Computed values

| Crystal | Symmetry | Method | Spectral width of the hyperbolic regime [eV] | Average interband dielectric loss factor ε″ over the 800–2500 nm band |
|---|---|---|---|---|
| tetragonal Hf2ZrRh3 | #123 | DFT-r2SCAN | 0.00 | 41 |